Simulation summary

Task: estimate the HSE06 result for Ir on Ga's site in zinc-blende GaSb (F-43m) (remark: a charge may not be stable).
Answer: highest stable charge q 1 e

Q: What does r2SCAN+rVV10 with HSE06 band edges give for a manganese atom occupying a cadmium lattice site in wurtzite CdS (P6₃mc, no. 186) (remark: this method missed its lab check)?
A: The highest stable charge q is 1 e and the lowest stable charge state q is 0.00 e.

Q: What does HSE06 give for Ta on Al's site in InAl3As4 (P-43m) (an ordered alloy)?
A: The highest stable charge q is 2 e.

Q: What does HSE06 give for a bromine atom occupying a fluorine lattice site in rutile F₂Mg (P4₂/mnm, no. 136) (remark: the carriers may be the host's own; a charge may not be stable)?
A: The highest stable charge q is 4 e.